DFT results

## methylated amorphous SiO₂ as a model for SiOCH, with 2.8 Si–CH₃ nm⁻² and 1.4 OH nm⁻², reaction Ru(tmm)(CO)3 → Ru(tmm)(CO)2* + CO (Ru(tmm)(CO)3 = tricarbonyl(trimethylenemethane)ruthenium) at a full inhibitor layer of pivalic acid (bound by tBuCOOH + OH* → C5H9O2* + H2O; 0.7 per nm²), 1.45 nm² cell, gas at 10 Pa
transition-state theory on r2SCAN+rVV10 results
remark: not checked against measurements; a spectator ligand has slipped on or left its metal; from a constrained structure, not a true saddle; one patch of a glass that a learned potential made; the constraint may raise the top; the slab may have a lower form; the true top may be higher; with estimated vibrations
log10 of the net rate per site in s⁻¹ at 150 °C, for this reaction in the absence of competing ones: -22.8
log10 of the net rate per site in s⁻¹ at 250 °C, for this reaction in the absence of competing ones: -18.6
log10 of the net rate per site in s⁻¹ at 350 °C, for this reaction in the absence of competing ones: -15.7

## OH-terminated amorphous Ta₂O₅ (4.7 OH nm⁻²), reaction Hf(NMe2)4 → HfC8H24N4(H2)* (in which the surface's O-H bond parts, with what it took from the surface in brackets; Hf(NMe2)4 = tetrakis(dimethylamido)hafnium), 1.27 nm² cell, gas at 10 Pa
transition-state theory on optB88-vdW//r2SCAN+rVV10 results
remark: r2SCAN+rVV10 missed its lab check on sticking probabilities; no saddle was found; one patch of a glass that a learned potential made; the product can fall back, so it assumes a further step that takes 1 s; the slab has a lower form
log10 of the net rate per site in s⁻¹ at 150 °C, for this reaction in the absence of competing ones: 4.1
log10 of the net rate per site in s⁻¹ at 250 °C, for this reaction in the absence of competing ones: 4.1
log10 of the net rate per site in s⁻¹ at 350 °C, for this reaction in the absence of competing ones: 3.7
log10 of the net rate per site in s⁻¹ at 450 °C, for this reaction in the absence of competing ones: 0.7

## bare Co(0001), reaction Ru(EtCp)2 → Ru(EtCp)* + EtCp* (Ru(EtCp)2 = bis(ethylcyclopentadienyl)ruthenium) at a full inhibitor layer of bis(dimethylamino)dimethylsilane (bound by SiMe2(NMe2)2 → SiC6H17N2* + ½ H2; 0.7 per nm²), 1.47 nm² cell, gas at 10 Pa
transition-state theory on optB88-vdW//r2SCAN+rVV10 results
remark: not checked against measurements; from a constrained structure, not a true saddle; the inhibitors move aside, over an unknown barrier; with estimated vibrations
log10 of the net rate per site in s⁻¹ at 150 °C, for this reaction in the absence of competing ones: 4.2
log10 of the net rate per site in s⁻¹ at 250 °C, for this reaction in the absence of competing ones: 4.1
log10 of the net rate per site in s⁻¹ at 350 °C, for this reaction in the absence of competing ones: 3.6

## amorphous MoO₃ with 4.1 OH/nm² (model of the native oxide on Mo), reaction [C2H3O2]* + Ru(tmm)(CO)3 → [C2H3O2]Ru(tmm)(CO)2* + CO (Ru(tmm)(CO)3 = tricarbonyl(trimethylenemethane)ruthenium) at a full inhibitor layer of acetic acid (bound by AcOH + OH* → C2H3O2* + H2O; 4.1 per nm²), less one molecule per cell,, 1.46 nm² cell, gas at 10 Pa
transition-state theory on r2SCAN+rVV10 results
remark: not checked against measurements; a structure isn't fully relaxed; an unconfirmed saddle; one patch of a glass that a learned potential made; the reference layer relaxed to a lower form; with estimated vibrations
log10 of the net rate per site in s⁻¹ at 150 °C, for this reaction in the absence of competing ones: -15.7
log10 of the net rate per site in s⁻¹ at 250 °C, for this reaction in the absence of competing ones: -12.8
log10 of the net rate per site in s⁻¹ at 350 °C, for this reaction in the absence of competing ones: -10.8

## clean (001) surface of C54-type TiSi₂, reaction Hf(NMe2)4 → Hf(NMe2)3* + NMe2* (Hf(NMe2)4 = tetrakis(dimethylamido)hafnium), 1.57 nm² cell, gas at 10 Pa
transition-state theory on r2SCAN+rVV10 results
remark: this method missed its lab check on sticking probabilities; the product can fall back, so it assumes a further step that takes 1 s; the slab has a lower form
log10 of the net rate per site in s⁻¹ at 150 °C, for this reaction in the absence of competing ones: 2.3
log10 of the net rate per site in s⁻¹ at 250 °C, for this reaction in the absence of competing ones: 2.0
log10 of the net rate per site in s⁻¹ at 350 °C, for this reaction in the absence of competing ones: 1.9
log10 of the net rate per site in s⁻¹ at 450 °C, for this reaction in the absence of competing ones: 1.7

## clean molybdenum (110) surface, reaction MoO2Cl2 → MoO2Cl* + Cl* at a full inhibitor layer of trimethoxy(propyl)silane (bound by Si(nPr)(OMe)3 → SiC5H13O2* + CH2O* + ½ H2; 2.0 per nm²), less one molecule per cell,, 1.54 nm² cell, gas at 10 Pa
transition-state theory on optB88-vdW//r2SCAN+rVV10 results
remark: not checked against measurements; an unconfirmed saddle; the product can fall back, so it assumes a further step that takes 1 s; with estimated vibrations
log10 of the net rate per site in s⁻¹ at 250 °C, for this reaction in the absence of competing ones: 1.4
log10 of the net rate per site in s⁻¹ at 400 °C, for this reaction in the absence of competing ones: 1.1
log10 of the net rate per site in s⁻¹ at 550 °C, for this reaction in the absence of competing ones: 0.9

## clean tungsten (110) surface, reaction MoCl5 → MoCl4* + Cl* at a full inhibitor layer of (dimethylamino)trimethylsilane (bound by SiMe3(NMe2) → SiC5H14N* + ½ H2; 2.0 per nm²), 1.48 nm² cell, gas at 10 Pa
transition-state theory on optB88-vdW//r2SCAN+rVV10 results
remark: not checked against measurements; from a constrained structure, not a true saddle; the inhibitors move aside, over an unknown barrier; the product can fall back, so it assumes a further step that takes 1 s; with estimated vibrations
log10 of the net rate per site in s⁻¹ at 250 °C, for this reaction in the absence of competing ones: -1.8
log10 of the net rate per site in s⁻¹ at 400 °C, for this reaction in the absence of competing ones: -1.2
log10 of the net rate per site in s⁻¹ at 550 °C, for this reaction in the absence of competing ones: -0.8

## amorphous Al2O3 with 7.2 OH per nm², reaction [C4H12NSi]* + Ru(tmm)(CO)3 → [C4H12NSi]Ru(tmm)(CO)2* + CO (Ru(tmm)(CO)3 = tricarbonyl(trimethylenemethane)ruthenium) at a full inhibitor layer of bis(dimethylamino)dimethylsilane (bound by SiMe2(NMe2)2 + H* → SiC4H12N* + C2H7N; 1.8 per nm²), less one molecule per cell,, 1.11 nm² cell, gas at 10 Pa
transition-state theory on rev-vdW-DF2//r2SCAN+rVV10 results
remark: not checked against measurements; an unconfirmed saddle; one patch of a glass that a learned potential made; the slab has a lower form; with estimated vibrations
log10 of the net rate per site in s⁻¹ at 150 °C, for this reaction in the absence of competing ones: -17.4
log10 of the net rate per site in s⁻¹ at 250 °C, for this reaction in the absence of competing ones: -14.1
log10 of the net rate per site in s⁻¹ at 350 °C, for this reaction in the absence of competing ones: -11.8

## amorphous TiO2 with 4.1 OH per nm², carrying the product of Ru(dmbd)(CO)3 → Ru(dmbd)(CO)2* + CO, reaction Ru(dmbd)(CO)2* + H2 → Ru(dmbd)(CO)(H2)* + CO, 1.46 nm² cell, gas at 10 Pa
transition-state theory on HSE06-D3(BJ)//r2SCAN+rVV10 results
remark: not checked against measurements; one patch of a glass that a learned potential made; the ligand could probably leave far faster unaided; with estimated vibrations
log10 of the net rate per site in s⁻¹ at 150 °C, for this reaction in the absence of competing ones: -13.0
log10 of the net rate per site in s⁻¹ at 250 °C, for this reaction in the absence of competing ones: -9.4
log10 of the net rate per site in s⁻¹ at 350 °C, for this reaction in the absence of competing ones: -7.0
log10 of the net rate per site in s⁻¹ at 450 °C, for this reaction in the absence of competing ones: -5.2

## clean copper (111) surface, reaction RuCpEt(CO)2 → C9H9O2Ru* + H* (by C-H scission; RuCpEt(CO)2 = dicarbonyl(cyclopentadienyl)(ethyl)ruthenium), 0.88 nm² cell, gas at 10 Pa
transition-state theory on rev-vdW-DF2//r2SCAN+rVV10 results
remark: this method missed its lab check on sticking probabilities; a lower path may exist; assumes that the H is carried off; with estimated vibrations
log10 of the net rate per site in s⁻¹ at 150 °C, for this reaction in the absence of competing ones: -11.4
log10 of the net rate per site in s⁻¹ at 250 °C, for this reaction in the absence of competing ones: -9.6
log10 of the net rate per site in s⁻¹ at 350 °C, for this reaction in the absence of competing ones: -8.3
log10 of the net rate per site in s⁻¹ at 450 °C, for this reaction in the absence of competing ones: -7.4

## clean ruthenium (0001) surface, reaction [C5H6O2]H* + Hf(MeCp)2Me(OMe) → [C5H6O2]Hf(MeCp)2(OMe)* + CH4 (Hf(MeCp)2Me(OMe) = methoxo(methyl)bis(methylcyclopentadienyl)hafnium) at a full inhibitor layer of acetylacetone (enol) (bound by Hacac → C5H7O2* + ½ H2; 2.5 per nm²), 1.57 nm² cell, gas at 10 Pa
transition-state theory on r2SCAN+rVV10 results
remark: not checked against measurements; with estimated vibrations
log10 of the net rate per site in s⁻¹ at 150 °C, for this reaction in the absence of competing ones: -7.5
log10 of the net rate per site in s⁻¹ at 250 °C, for this reaction in the absence of competing ones: -6.9
log10 of the net rate per site in s⁻¹ at 350 °C, for this reaction in the absence of competing ones: -6.5

## amorphous Si₃N₄ with surface densities of 4.3 NH₂ and 4.3 NH per nm², reaction N-H* + Hf(NMe2)4 → N-Hf(NMe2)3* + HNMe2 (Hf(NMe2)4 = tetrakis(dimethylamido)hafnium) at a full inhibitor layer of dichlorodimethylsilane (bound by SiMe2Cl2 + H* → SiC2H6Cl* + HCl; 2.6 per nm²), 1.16 nm² cell, gas at 10 Pa
transition-state theory on optB88-vdW//r2SCAN+rVV10 results
remark: not checked against measurements; its edge-sharing tetrahedra may be unusually reactive; one patch of a glass that a learned potential made; the slab has a lower form; with estimated vibrations
log10 of the net rate per site in s⁻¹ at 150 °C, for this reaction in the absence of competing ones: -17.6
log10 of the net rate per site in s⁻¹ at 250 °C, for this reaction in the absence of competing ones: -15.4
log10 of the net rate per site in s⁻¹ at 350 °C, for this reaction in the absence of competing ones: -13.9

## amorphous Si₂N₂O (1.7 NH₂/nm², 3.4 OH/nm², 3.4 NH/nm²), reaction N-H* + HfCp(NMe2)3 → N-Hf(C5H5)(NMe2)2* + HNMe2 (HfCp(NMe2)3 = (cyclopentadienyl)tris(dimethylamido)hafnium), 1.18 nm² cell, gas at 10 Pa
transition-state theory on ωB97M-V//r2SCAN+rVV10 results
remark: r2SCAN+rVV10 missed its lab check on sticking probabilities; a lower path may exist; its edge-sharing tetrahedra may be unusually reactive; one patch of a glass that a learned potential made; the slab has a lower form; with estimated vibrations
log10 of the net rate per site in s⁻¹ at 150 °C, for this reaction in the absence of competing ones: 1.6
log10 of the net rate per site in s⁻¹ at 250 °C, for this reaction in the absence of competing ones: 0.7
log10 of the net rate per site in s⁻¹ at 350 °C, for this reaction in the absence of competing ones: 0.1
log10 of the net rate per site in s⁻¹ at 450 °C, for this reaction in the absence of competing ones: -0.3

## TiN (100), bare, reaction [C6H6N]* + Ru(EtCp)2 → EtCp* + [C6H6N]Ru(EtCp) (Ru(EtCp)2 = bis(ethylcyclopentadienyl)ruthenium) at a full inhibitor layer of aniline (bound by aniline → C6H6N* + ½ H2; 4.5 per nm²), 1.78 nm² cell, gas at 10 Pa
transition-state theory on rev-vdW-DF2//r2SCAN+rVV10 results
remark: not checked against measurements; from a constrained structure, not a true saddle; the final products' energy is unknown; with estimated vibrations
log10 of the net rate per site in s⁻¹ at 150 °C, for this reaction in the absence of competing ones: -78.4
log10 of the net rate per site in s⁻¹ at 250 °C, for this reaction in the absence of competing ones: -63.6
log10 of the net rate per site in s⁻¹ at 350 °C, for this reaction in the absence of competing ones: -53.5

## bare Ge(100) in the p(2×2) buckled-dimer reconstruction, reaction SiCl4 → SiCl3* + Cl*, 1.28 nm² cell, gas at 10 Pa
transition-state theory on optB88-vdW//r2SCAN+rVV10 results
remark: r2SCAN+rVV10 missed its lab check on sticking probabilities; a lower path may exist; the product can fall back, so it assumes a further step that takes 1 s; with estimated vibrations
log10 of the net rate per site in s⁻¹ at 150 °C, for this reaction in the absence of competing ones: 0.3
log10 of the net rate per site in s⁻¹ at 250 °C, for this reaction in the absence of competing ones: 0.5
log10 of the net rate per site in s⁻¹ at 350 °C, for this reaction in the absence of competing ones: 0.3
log10 of the net rate per site in s⁻¹ at 450 °C, for this reaction in the absence of competing ones: -1.2

## OH-terminated amorphous HfO₂ (6.7 OH nm⁻²), reaction O-H* + RuCpEt(CO)2 → O-RuEt(CO)2* + CpH (RuCpEt(CO)2 = dicarbonyl(cyclopentadienyl)(ethyl)ruthenium), 1.19 nm² cell, gas at 10 Pa
transition-state theory on ωB97M-V//r2SCAN+rVV10 results
remark: r2SCAN+rVV10 missed its lab check on sticking probabilities; a higher saddle may lie on the way; one patch of a glass that a learned potential made
log10 of the net rate per site in s⁻¹ at 150 °C, for this reaction in the absence of competing ones: -9.4
log10 of the net rate per site in s⁻¹ at 250 °C, for this reaction in the absence of competing ones: -8.0
log10 of the net rate per site in s⁻¹ at 350 °C, for this reaction in the absence of competing ones: -7.0
log10 of the net rate per site in s⁻¹ at 450 °C, for this reaction in the absence of competing ones: -6.3

## Si(100)-(2×1), with one H on each dimer atom, reaction Si-H* + RuCpEt(CO)2 → Si-Et* + RuH(C5H5)(CO)2 (RuCpEt(CO)2 = dicarbonyl(cyclopentadienyl)(ethyl)ruthenium), 1.18 nm² cell, gas at 10 Pa
transition-state theory on rev-vdW-DF2//r2SCAN+rVV10 results
remark: this method missed its lab check on sticking probabilities; a lower path may exist; with estimated vibrations
log10 of the net rate per site in s⁻¹ at 150 °C, for this reaction in the absence of competing ones: -19.0
log10 of the net rate per site in s⁻¹ at 250 °C, for this reaction in the absence of competing ones: -15.6
log10 of the net rate per site in s⁻¹ at 350 °C, for this reaction in the absence of competing ones: -13.2
log10 of the net rate per site in s⁻¹ at 450 °C, for this reaction in the absence of competing ones: -11.4

## hydroxylated monoclinic ZrO₂(-111) facet bearing 4.5 bridging OH groups per square nanometer, reaction C4H9O2* + H* → C4H10O2 at a full inhibitor layer of butanal (bound by butanal + H* → C4H9O*; 3.0 per nm²), 1.33 nm² cell
transition-state theory on HSE06-D3(BJ)//r2SCAN+rVV10 results
remark: r2SCAN+rVV10 missed its lab check on layers' densities and losses; the reference surface relaxed to a lower form
log10 of the net rate per site in s⁻¹ at 150 °C, for this reaction in the absence of competing ones: -10.6
log10 of the net rate per site in s⁻¹ at 250 °C, for this reaction in the absence of competing ones: -5.0
log10 of the net rate per site in s⁻¹ at 350 °C, for this reaction in the absence of competing ones: -1.2
log10 of the net rate per site in s⁻¹ at 450 °C, for this reaction in the absence of competing ones: 1.5

## amorphous WO₃ with 4.1 OH/nm² (model of the native oxide on W), reaction O-H* + RuO4 → O* and (RuO4·H)*, 1.46 nm² cell, gas at 10 Pa
transition-state theory on optB88-vdW//r2SCAN+rVV10 results
remark: r2SCAN+rVV10 missed its lab check on sticking probabilities; one patch of a glass that a learned potential made; the product can fall back, so it assumes a further step that takes 1 s; with estimated vibrations
log10 of the net rate per site in s⁻¹ at 150 °C, for this reaction in the absence of competing ones: -17.6
log10 of the net rate per site in s⁻¹ at 250 °C, for this reaction in the absence of competing ones: -16.5
log10 of the net rate per site in s⁻¹ at 350 °C, for this reaction in the absence of competing ones: -15.7
log10 of the net rate per site in s⁻¹ at 450 °C, for this reaction in the absence of competing ones: -15.1